zinc blende gallium(III) antimonide, neutral antimony vacancy, 32-site supercell, μ_Ga at the Ga-rich limit
functional: PBE
remark: doubtful
energy of formation: 2.54 eV